{"compound": "rutile tin dioxide", "space_group": "P42/mnm, #136", "system": "substitutional zinc impurity at the tin site complexed with a substitutional niobium impurity at the tin site, ground-state configuration in each charge state", "method": "HSEsol", "remark": "the supercell may bias an open shell's anisotropy; not checked against measurements", "lowest principal value of the elastic dipole (positive if it expands the crystal) (charge 0) [eV]": -6.1, "middle principal value of the elastic dipole (positive if it expands the crystal) (charge 0) [eV]": -3.5, "highest principal value of the elastic dipole (positive if it expands the crystal) (charge 0) [eV]": 7.5}
{"compound": "antipolar orthorhombic (Pbca) ZrO2 doped with 6.25 cat.% Nd, charge-compensated by oxygen vacancies on 1.56% of the O sites", "system": "in-plane lattice fixed to the polar phase's (111) plane at -2% biaxial strain, most stable orientation of this phase, one Zr30Nd2O63 special quasirandom structure", "method": "LDA", "remark": "not checked against measurements", "shortest edge of the pseudocubic cell [Å]": 4.977, "middle edge of the pseudocubic cell [Å]": 5.028, "longest edge of the pseudocubic cell [Å]": 5.193}
{"compound": "the reaction CH2N(CH2)CH2CH2N* → CH2CH2N(CH2)CH2* + N* on Al-terminated Ni2Al3(10-11)", "method": "rev-vdW-DF2", "remark": "this method missed its lab check", "activation barrier from the adsorbed reactant [eV]": 1.35}
{"compound": "monoclinic HfO2", "space_group": "P21/c", "system": "Lu on Hf's site next to Zr on Hf's site, charge +1, spin 1, about C1 symmetry, nucleus: Lu with 7 O at 2.13 to 2.43 Å, part of the defect, 2.25 Å from the atom with the most spin", "method": "r2SCAN on HSE06 geometries", "net spin on the atom (in its Voronoi cell) [electrons]": 0.025}
{"compound": "Ni-for-Mo substitution at the CSL interface of tetragonal MoSi2(110) and TiN(111) (Ti-terminated)", "system": "most open Mo site, solute density 1/0.71 nm⁻², coincidence cell 4:9, twist 0.1°, ε(TiN) = 0.9%, 0.6%", "method": "r²SCAN", "remark": "not checked against measurements; an idealized interface, with no sites tried inside the TiN", "segregation energy from a substitutional site in bulk MoSi2 (negative if bound) [eV]": -2.30}
{"compound": "amorphous SiO2 slab bearing 4.1 OH per square nanometer of surface", "system": "band of the O-H stretch of weakly hydrogen-bonded OH bonded to Si (one mode per cell) at the reacting site before the step O-H* + O-MoCl4* → (O)2MoCl3* + HCl (earlier: MoCl5 binds at O-H and loses Cl as HCl), slab model with a cell area of 1.5 nm²", "method": "PBEsol", "remark": "not checked against measurements; one small patch, and a learned potential made the glass", "infrared intensity (per cell, field normal to the surface) [km/mol]": 100}
{"compound": "Si-site Mn substitution at the coincidence interface joining tetragonal MoSi2(110) to Si-terminated 3C-SiC(111)", "system": "most open Si site, solute density 1/0.71 nm⁻², coincidence cell 4:9, twist 0.1°, ε(SiC) = -2%, -2.3%", "method": "r²SCAN", "remark": "not checked against measurements; an idealized interface, with no sites tried inside the SiC", "segregation energy from a substitutional site in bulk MoSi2 (negative if bound) [eV]": -0.55}
{"compound": "a shorted capacitor of wurtzite Al0.86B0.14N (0001) between Ta(111) electrodes", "system": "8 cation planes thick, ordered alloy with zigzag chains of the rarer cation, bcc Ta strained to fit the film, single domain", "method": "r2SCAN+rVV10", "remark": "this method missed its lab check; an electrode reconstructed; an interface reacted; includes any change in the interface's bonding", "change in the electron barrier on polarization switching (pointing away from the electrode minus toward it) [eV]": 0.37, "effective screening length [Å]": 0.012}
{"compound": "amorphous 4:1:1 indium-gallium-zinc oxide", "system": "O atom (bonded to 2 Ga and 1 Zn; 2.48 Å from the defect) at an O vacancy with one H 4.2 Å away (charge -1; as H on metal; the missing O was bonded to 1 In and 2 Ga; the metals nearest to the vacant site are Zn at 1.7 Å, In at 1.8 Å, In at 2.3 Å, In at 2.4 Å and Ga at 3.5 Å)", "method": "r²SCAN", "remark": "such values missed their lab check; a learned potential made the glass; metals trap two of the electrons, and in HSE06 such forms are almost never as stable as charge +1", "quadrupole coupling C_Q of ¹⁷O [MHz]": 5.49, "field-gradient asymmetry η": 0.36}
{"compound": "4H-silicon carbide", "space_group": "P63mc, #186", "system": "vacant silicon site complexed with a substitutional arsenic impurity at the silicon site, on two quasi-cubic Si lattice sites, total spin moment 2 μB in the -1 charge state and 1 μB in the -2 charge state", "method": "r²SCAN", "remark": "the spin is unsure; such values missed their lab check", "emission width at 0 K (hole capture at charge -2) [eV]": 0.36}
{"compound": "Ge(100)-(2×1), with one F on each dimer atom", "system": "etch step Br2(g) → Br (on a further Ge and a further Ge) + Br (on the site's own Ge), with the surface's Ge-Ge parted, and Ge-F formed (the first reaction of Br2 near the Ge-Ge back bond of (*Ge)2GeF2; once the site has reacted with 1 F2), 1.28 nm² cell", "method": "RPBE//r2SCAN+rVV10", "remark": "not checked against measurements", "adsorption energy before reaction (negative if bound) [eV]": 0.43, "reaction energy (from the separated reactants to the product) [eV]": -0.22}
{"compound": "non-crystalline In-Zn oxide of metal composition In:Zn = 5:1", "system": "O atom (of a hydroxyl; neighbours In at 2.11 Å (which has 6 O), In at 2.25 Å (5 O), In at 2.26 Å (6 O); H at 0.982 Å; 0.98 Å from the defect) at interstitial H (charge -1; as a hydroxyl; nearest metals Zn at 2.2 Å, In at 2.3 Å, In at 2.6 Å, In at 2.8 Å and In at 3.4 Å)", "method": "LAK on r2SCAN geometries", "remark": "such values missed their lab check; a learned potential made the glass; it may ionize in a larger cell; metals trap two of the electrons, and in HSE06 such forms are almost never as stable as charge +1", "quadrupole coupling C_Q of ¹⁷O [MHz]": -5.41, "field-gradient asymmetry η": 0.44}
{"compound": "the gas-phase dissociative ionization e⁻ + Si(OMe)3(acac) → Si(OMe)3⁺ + acac + 2 e⁻", "system": "acac: acetylacetonato", "method": "PBE0-D3(BJ)//ωB97X-D3(BJ)", "remark": "not checked against measurements", "thermochemical threshold energy at 0 K [eV]": 10.38}
{"compound": "Mg-doped polar orthorhombic (Pca2_1) Hf0.5Zr0.5O2 with Mg on 3.12% of cation sites, compensating vacancies on 1.56% and uncompensated vacancies on 1.56% of the O sites", "system": "unstressed, one Zr16Hf15MgO62 special quasi-random structure, single-domain, long axis labelled 1, positive 3 along the polarization relative to the fluorite parent phase", "method": "r²SCAN", "remark": "not checked against measurements", "elastic constant C11 [GPa]": 334, "elastic constant C22 [GPa]": 386, "elastic constant C33 [GPa]": 383, "elastic constant C23 [GPa]": 124, "elastic constant C13 [GPa]": 98, "elastic constant C12 [GPa]": 128}
{"compound": "iridium oxide", "space_group": "P42/mnm, #136", "system": "gallium diffusion via vacancies, on the Ir sublattice, in a pair with one Ir vacancy", "method": "PBEsol on r2SCAN geometries", "remark": "not checked against measurements", "solute-vacancy binding energy (positive if they attract) [eV]": -0.01}
{"compound": "titanium disilicide", "space_group": "Cmcm, #63", "system": "S trapped at a vacancy of Si, lowest-energy Si site, S coordinated by 8 Si and 4 Ti", "method": "r²SCAN", "vibrational energy ħω of S in the fixed host (lowest of three modes) [meV]": 28, "vibrational energy ħω of S in the fixed host (middle of three modes) [meV]": 29, "vibrational energy ħω of S in the fixed host (highest of three modes) [meV]": 31}
{"compound": "silicon-I", "system": "interstitial cobalt atom, charge 0, spin 1/2, about D3d symmetry, nucleus: Si with 4 Si at 2.36 Å, 5.88 Å from the atom with the most spin, mean of 2 alike", "method": "r2SCAN on HSE06 geometries", "remark": "not HSE06's ground state", "net spin on the atom (in its Voronoi cell) [electrons]": 0.002}
{"compound": "B1 magnesium oxide", "system": "substitutional nitrogen impurity at the oxygen site, total magnetic moment 1 μB for q = +4 and 0 μB for q = +3", "method": "HISS", "remark": "it has rearranged away from the named sites; an unsure charge correction; such values missed their lab check", "emission width at 0 K (electron capture at charge +4) [eV]": 0.86}
{"compound": "amorphous InGaZnO4 slab bearing 6.9 OH per square nanometer of surface", "system": "band of the bend of OH bonded to Ga and In (the highest in wavenumber of 4 such; one mode per cell) at the reacting site after the step O-H* + O-WF5* → (O)2WF4* + HF (earlier: WF6 binds at O-H and loses F as HF), slab model with a cell area of 1.2 nm²", "method": "r2SCAN+rVV10", "remark": "such values missed their lab check in r2SCAN+rVV10; one small patch, and a learned potential made the glass; the product may have lower forms", "harmonic wavenumber [cm-1]": 1132, "harmonic wavenumber with D in place of H [cm-1]": 828}
{"compound": "a 5-layer stack of WS2 in AbA BcB AbA CaC AcA stacking", "system": "sites lettered from the bottom, anions in capitals", "method": "rev-vdW-DF2", "remark": "not checked against measurements; this method probably binds layers somewhat too strongly", "interlayer binding energy (per interface) [meV/Å²]": 22.63}
{"compound": "interstitial Li in amorphous GeSe", "system": "charge state q = +1, arithmetic mean over cells", "method": "r²SCAN", "remark": "a learned potential made the glass", "Bader charge of Li (at the start of migration) [e]": 0.90, "net spin moment (at the start of migration) [μB]": 0.0, "distance from Li to its nearest atom (at the start of migration) [Å]": 2.62, "strain energy of the glass (at the start of migration) [eV]": 0.13}
{"compound": "ordered Hf0.5Zr0.5O2", "space_group": "Pc, #7", "system": "substitutional tantalum impurity at the hafnium site complexed with a substitutional gallium impurity at the hafnium site, polar orthorhombic phase, Hf and Zr in alternate (001) planes, charge +1, spin 1/2, about C1 symmetry, nucleus: Ta with 7 O at 1.92 to 2.27 Å, part of the defect, 4.22 Å from the atom with the most spin", "method": "HSE06", "remark": "a lower, rearranged state exists", "net spin on the atom (in its Voronoi cell) [electrons]": 0.000}
{"compound": "beta-silicon nitride", "space_group": "P63/m, #176", "system": "substitutional scandium impurity at the silicon site, charge 0, spin 1/2, about Cs symmetry, nucleus: Sc with 4 N at 1.97 to 2.06 Å, part of the defect, 2.06 Å from the atom with the most spin", "method": "PBEsol on HSE06 geometries", "remark": "transition-metal guests' couplings missed their lab check", "isotropic ⁴⁵Sc hyperfine coupling a [MHz]": -12.3, "axial ⁴⁵Sc hyperfine coupling b (A∥ = a + 2b) [MHz]": 1.65}
{"compound": "gaseous GaOI", "system": "name: iodooxogallium", "method": "G0W0@ωB97X-D3(BJ)//ωB97X-D3(BJ)", "remark": "not checked against measurements", "binding energy of occupied level 8 (counted from the highest, with levels of like energy grouped) [eV]": 28.8}